Relaxed structures from a DFT study of Sn on Si's site next to interstitial Cu in SiO2 (P3221)

They can include metastable forms, forms that only their symmetry keeps from distorting, and reference structures, such as a clean host or a free molecule. Many lattices were held, and may come from another functional. Learned potentials proposed many of the starting structures, and made any amorphous part.

A supercell with the defect (1 Cu, 96 O, 47 Si and 1 Sn atoms, net moment 1 μB), relaxed in HSE06:
145
Lattice="-12.2981 4.2602 0 -2.4596 -12.7805 0 7.3788 4.2602 10.8321" pbc="T T T"
Si -6.05 -10.514 0.011
Si -8.376 -6.303 0.028
Si -1.261 -2.17 0.01
Si -11.006 -2.072 0.019
Sn -13.305 -5.692 0.201
O -11.378 -5.923 0.473
O -6.879 -6.043 0.568
O -2.121 -6.016 0.578
O -12.079 2.374 0.583
O -7.082 2.476 0.648
O -4.606 -10.272 0.677
O -4.643 -1.775 0.663
O -9.589 -1.733 0.703
O -7.108 -2.476 1.145
O -9.568 1.769 1.091
O -4.504 -6.753 1.24
O -12.022 -2.595 1.166
O -2.229 -2.544 1.221
O -4.615 1.813 1.165
O -2.243 -11.264 1.293
O -9.194 -6.844 1.324
Si -11.008 2.001 1.75
Si -10.715 -6.534 1.789
Si -5.992 -6.541 1.821
Si -1.173 -6.508 1.786
Si -8.543 -2.224 1.826
Si -6.068 2.029 1.815
Si -3.673 -10.829 1.885
Si -3.695 -2.302 1.853
O -11.496 -7.851 2.313
O -6.539 -7.923 2.439
O -1.766 -7.839 2.476
O -4.198 -3.693 2.47
O -9.011 -3.612 2.488
O -11.462 0.642 2.47
O -6.55 0.643 2.476
O -1.875 0.607 2.47
O 1.318 -1.04 2.795
O -1.068 -5.359 2.907
O -3.57 -9.682 3.019
O -10.759 -5.486 3.029
O -6.03 -5.441 3.005
O -3.643 -1.214 3.036
O -8.454 -1.091 2.967
O -6.009 3.169 2.954
Si -10.031 4.352 3.443
Si -7.499 -8.5 3.602
Si -2.664 -8.506 3.641
Si -9.914 -4.269 3.647
Si -0.127 -4.253 3.596
Si -7.503 0.03 3.624
Si -5.111 -4.294 3.659
Si -2.73 -0.044 3.658
O 1.345 1.229 4.113
O -1.058 -3.108 4.227
O -3.623 -7.405 4.313
O -8.391 -7.337 4.268
O -10.911 -3.158 4.255
O -6.023 -3.137 4.301
O -3.665 1.084 4.306
O -8.422 1.191 4.251
O -9.154 3.701 4.619
O 0.783 -4.911 4.75
O -1.68 -9.094 4.777
O -4.174 -4.903 4.82
O -8.972 -4.831 4.832
O -6.588 -0.629 4.772
O -1.736 -0.634 4.78
O -4.114 3.629 4.755
Si 1.279 2.265 5.348
Si -8.557 2.392 5.319
Si 1.306 -6.287 5.401
Si -8.498 -6.243 5.445
Si -6.079 -1.997 5.445
Si -1.171 -2.006 5.4
Si -3.682 2.235 5.43
Si -3.654 -6.28 5.47
O -7.105 2.842 5.879
O 0.271 -1.723 6.048
O 2.735 2.444 6.008
O -7.069 -6.016 6.144
O -2.176 -6.038 6.059
O -9.547 -1.782 6.064
O -4.627 -1.743 6.094
O -2.24 2.414 6.113
O -2.168 -2.561 6.532
O 2.753 -2.354 6.5
O 0.263 1.734 6.482
O -4.757 1.783 6.538
O 0.297 -6.783 6.554
O -7.091 -2.486 6.604
O -7.091 6.035 6.565
O -4.626 -6.775 6.659
Si -6.239 2.133 7.044
Si -1.149 -6.518 7.206
Si -8.548 -2.251 7.238
Si -3.594 -2.272 7.219
Si 1.307 -2.207 7.183
Si -1.154 1.96 7.215
Si 3.735 1.979 7.177
Si -6.077 -6.515 7.31
O -7.101 0.831 7.402
O -4.12 -3.657 7.839
O 0.831 -3.614 7.814
O -1.649 -7.894 7.867
O 3.233 -7.899 7.898
O -1.582 0.584 7.92
O 3.247 0.614 7.87
O -4.182 4.896 7.948
O -1.041 -5.383 8.343
O -6.088 3.086 8.333
O -1.05 3.113 8.341
O 3.763 3.13 8.318
O 3.796 -5.396 8.401
O -3.431 -1.179 8.384
O 1.36 -1.122 8.374
O -5.986 -5.383 8.456
Si -7.588 0.149 8.783
Si 2.246 -8.55 8.99
Si -0.084 -4.258 8.981
Si -5.032 -4.204 9.05
Si 2.305 -0.001 9.031
Si -5.134 4.173 9.028
Si -0.138 4.258 9.006
Si -2.506 -0.066 9.078
O -6.225 -0.2 9.522
O -1.078 5.396 9.645
O 1.38 -7.435 9.736
O -5.943 -3.052 9.7
O -1.008 -3.145 9.681
O 3.772 -3.12 9.658
O -3.443 1.072 9.717
O 1.377 1.15 9.664
O -6.144 5.238 9.704
O 0.866 -4.903 10.114
O 5.641 3.489 10.127
O -4.067 -4.862 10.166
O -1.549 -0.67 10.228
O 3.229 -0.622 10.2
O -4.211 3.53 10.178
O 0.789 3.646 10.176
Cu 4.761 -8.161 10.476
Si 3.777 -2.006 10.82
Si 1.286 2.263 10.825
Si -1.141 6.523 10.798
